Compound & Symmetry & Theory & Heat of formation [eV per atom] & measured \\
\hline
TaReO6 & P21 & r2SCAN+rVV10 & -2.3 & - \\
NaSb(BO3)2 & R-3 & r²SCAN & -2.2 & - \\
PbZr3Si4O16 & Cm & r2SCAN+rVV10 & -3.1 & - \\
FeAsP3 & C2/c & r2SCAN+rVV10 & -0.3 & - \\
sodium hydride & P6_3/mmc & r²SCAN & -0.3 & NaH (NaCl type, Fm-3m): formation enthalpy -56.6 kJ/mol (298 K) \\
strontium manganese rhodium silicide (Sr2MnRhSi2) & P-4m2 & r²SCAN & -0.6 & - \\
HgAsO3 & P-31m & r2SCAN+rVV10 & -1.1 & - \\
ReRhPd2Pt & P-3m1 & r²SCAN & -0.1 & - \\
cadmium zinc sulfide (Cd2ZnS3) & Cmc2_1 & r2SCAN+rVV10 & -0.8 & - \\
lanthanum scandium antimonide (LaScSb) & I4/mmm & r2SCAN+rVV10 & -1.0 & - \\
intermetallic MnIrSn & F-43m & r²SCAN & -0.3 & - \\
samarium osmium silicide (SmOs2Si2) & I4/mmm & r²SCAN & -0.8 & - \\